Simulation summary

Within HSE06 on r²SCAN geometries, a Zn atom (with a share of the trapped electrons; neighbours O at 1.99, 2.02, 2.04 and 2.19 Å; nearest metal In at 2.73 Å; 2.15 Å from the defect) at an O vacancy (charge 0; the missing O was bonded to 2 In, 1 Ga and 1 Zn; nearest metals In at 2.1 Å, Zn at 2.2 Å, In at 2.3 Å, Ga at 2.4 Å and Zn at 3.3 Å) in amorphous InGaZnO4 (remark: such values missed their lab check; a learned potential made the glass) is found to have a ⁶⁷Zn C_Q of 9.5 MHz and a quadrupolar asymmetry parameter ηQ of 0.18.